First-principles data

Crystal & Space group & System & Functional & Result & measured \\
\hline
α-CdIn2Se4 & - & +0.5% isotropic strain within the (001) plane & DFT (LDA) & electron effective mass 0.10 m_0 & unstrained CdIn2Se4 (α, P-42m): electron mass 0.15 m_e (300 K, thermoelectric power) \\
trigonal HfSSe & P-3m1 & at 2 GPa & PBE+D3(BJ) & unit-cell edge length a 3.625 Å; unit cell dimension c 11.49 Å; density 7.353 g/cm3; average nearest-neighbor distance 2.593 Å; shortest center-to-vertex distance in the S coordination polyhedron 2.541 Å; longest S–X distance (X = first-shell neighbor) 2.541 Å & HfSSe (CdI2 type, P-3m1) at ambient pressure: a = 3.694 Å \\
orthorhombic Ni4Pd & Immm & - & vdW-DF2 & theoretical band gap E_g 0.00 eV & - \\
ReSSe & - & freestanding sheet & rSCAN & electronic DOS in a window of about ±0.2 eV centered on the Fermi energy 0.709 states/eV per atom & - \\
monoclinic InAlSb2 & Cm & +0.5% isotropic strain within the (100) plane & PBEsol+SOC & theoretical band gap E_g 0.00 eV & - \\
trigonal Zn2PCl & P3m1 & - & PBE+D3(BJ) & unit-cell edge length a 3.951 Å; unit cell dimension c 6.511 Å; density 3.721 g/cm3; average nearest-neighbor distance 2.335 Å; shortest center-to-vertex distance in the P coordination polyhedron 2.250 Å; longest P–X distance (X = first-shell neighbor) 2.289 Å & - \\
zinc-blende CuCl & F-43m & - & GFN1-xTB (tight binding) & electron effective mass 0.41 m_0 & electron mass 0.43 m_e \\
Sn4SSe7 & C2 & - & TPSS & m_h* (harmonic average over directions) 0.516 m_0 & - \\